Formula; Case; Theory; Result
third intermediate in the aqueous cleavage of the Si-N bond of Si(NHSiH3)2(OH)-NHSiH3 (a cluster model of silicon nitride) by H3PO4 with H3O⁺; "3 further explicit waters, etchant at 1 mol/L, its parts already together, associative path; at this point: adduct"; B3LYP-D4/C-PCM; distance between the central Si and the leaving N 1.952 Å
third transition state in the aqueous cleavage of the Si-N bond of Si(NH2)2(OH)-NHSiH3 (a cluster model of silicon nitride) by water (helped by H2PO4⁻); "3 further explicit waters, etchant at 1 mol/L, associative path; at this point: Si-O forms"; B3LYP-D4/C-PCM; "distance between the central Si and the leaving N 1.735 Å; magnitude of the imaginary vibrational frequency 77 1/cm; r(Si–O, forming) 2.637 Å; ∠(forming bond, bond to LG) 175 deg"
fifth transition state in the aqueous cleavage of the Si-N bond of Si(NH2)3-NHSiH3 (a cluster model of silicon nitride) by water (helped by NH4⁺); "3 further explicit waters, etchant at 1 mol/L, associative path; at this point: H transfer"; B3LYP-D4/C-PCM; "distance between the central Si and the leaving N 2.013 Å; magnitude of the imaginary vibrational frequency 1066 1/cm"
fourth transition state in the aqueous cleavage of the Si-N bond of Si(OH)3-NH2 (a cluster model of silicon nitride) by OH⁻ with N(CH3)4⁺; "3 further explicit waters, etchant at 1 mol/L, its parts already together, associative path; at this point: Si-N breaks"; B3LYP-D4/C-PCM; "distance between the central Si and the leaving N 2.450 Å; magnitude of the imaginary vibrational frequency 177 1/cm"
first intermediate in the aqueous cleavage of the Si-N bond of Si(NH2)F2-NHSiH3 (a cluster model of silicon nitride) by acid hydrolysis with H3O⁺; "3 further explicit waters, etchant at 1 mol/L, associative path; at this point: adduct"; B3LYP-D4/C-PCM; "distance between the central Si and the leaving N 1.706 Å; length of the new Si-O bond 1.721 Å; entering group–reaction centre–leaving group bond angle 123 deg"
the transition state of the gas-phase ligand exchange Si(CH3)3(N(CH3)2) + AlH3 → SiH(CH3)3 + AlH2(N(CH3)2); singlet path; ωB97X-D3(BJ); "Si···N separation in the bond undergoing cleavage 2.22 Å; Mayer bond order of the scissile silicon–nitrogen bond 0.42; Al···H separation in the bond undergoing cleavage 1.73 Å; Mayer bond order of the scissile aluminum–hydrogen bond 0.41; length of the developing silicon–hydrogen bond 1.65 Å; BO_Mayer(Si–H) of the forming bond 0.52"
the fourth transition state in the aqueous cleavage of the Si-N bond of SiF3-NHSiH3 (a cluster model of silicon nitride) by NH2O⁻; "3 further explicit waters, etchant at 1 mol/L, associative path; at this point: H transfer"; B3LYP-D4/C-PCM; "distance between the central Si and the leaving N 1.790 Å; magnitude of the imaginary vibrational frequency 855 1/cm"
the third intermediate in the aqueous cleavage of the Si-N bond of Si(NH2)3-NHSiH3 (a cluster model of silicon nitride) by HF2⁻; "3 further explicit waters, etchant at 1 mol/L, associative path; at this point: adduct"; B3LYP-D4/C-PCM; "distance between the central Si and the leaving N 2.090 Å; length of the new Si-F bond 1.715 Å; entering group–reaction centre–leaving group bond angle 178 deg"
first intermediate in silicon nitride etching by aqueous HF, modeled as Si-N cleavage in the Si(NH2)2F-NH2 cluster; "3 further explicit waters, etchant at 1 mol/L, associative path; at this point: adduct"; B3LYP-D4/C-PCM; distance between the central Si and the leaving N 1.738 Å
fifth intermediate in the aqueous cleavage of the Si-N bond of Si(NHSiH3)3-NH2 (a cluster model of silicon nitride) by water (helped by H3PO4); "3 further explicit waters, etchant at 1 mol/L, associative path; at this point: adduct"; B3LYP-D4/C-PCM; "distance between the central Si and the leaving N 1.996 Å; length of the new Si-O bond 1.666 Å; entering group–reaction centre–leaving group bond angle 86 deg"
the second intermediate in the aqueous cleavage of the Si-N bond of Si(OH)F2-NHSiH3 (a cluster model of silicon nitride) by HF2⁻; "3 further explicit waters, etchant at 1 mol/L, associative path; at this point: adduct"; B3LYP-D4/C-PCM; distance between the central Si and the leaving N 1.961 Å
first transition state in the aqueous cleavage of the Si-N bond of Si(NHSiH3)(OSiH3)(OH)-NHSiH3 (a cluster model of silicon oxynitride) by F⁻; "3 further explicit waters, etchant at 1 mol/L, associative path; at this point: Si-F forms"; B3LYP-D4/C-PCM; "distance between the central Si and the leaving N 1.727 Å; magnitude of the imaginary vibrational frequency 91 1/cm; r(Si–F, forming) 2.442 Å; ∠(forming bond, bond to LG) 81 deg"
the second intermediate in the aqueous cleavage of the Si-N bond of Si(OH)2-NH in the ring Si(OH)2NH(SiH2NH)2 (a cluster model of silicon nitride) by acid hydrolysis with H3O⁺; "3 further explicit waters, etchant at 1 mol/L, associative path; at this point: adduct"; B3LYP-D4/C-PCM; distance between the central Si and the leaving N 2.161 Å
first intermediate in the aqueous cleavage of the Si-N bond of SiF3-NHSiH3 (a cluster model of silicon nitride) by HF with HCl; "3 further explicit waters, etchant at 1 mol/L, its parts already together, associative path; at this point: adduct"; B3LYP-D4/C-PCM; distance between the central Si and the leaving N 1.744 Å
third intermediate in the aqueous cleavage of the Si-N bond of Si(NH2)2F-N(SiH3)2 (a cluster model of silicon nitride) by H3PO4; "3 further explicit waters, etchant at 1 mol/L, associative path; at this point: adduct"; B3LYP-D4/C-PCM; distance between the central Si and the leaving N 1.791 Å
the fifth intermediate in the aqueous cleavage of the Si-N bond of Si(NHSiH3)(NH2)2-NHSiH3 (a cluster model of silicon nitride) by HF2⁻; "3 further explicit waters, etchant at 1 mol/L, associative path; at this point: adduct"; B3LYP-D4/C-PCM; "distance between the central Si and the leaving N 2.068 Å; length of the new Si-F bond 1.725 Å; entering group–reaction centre–leaving group bond angle 178 deg"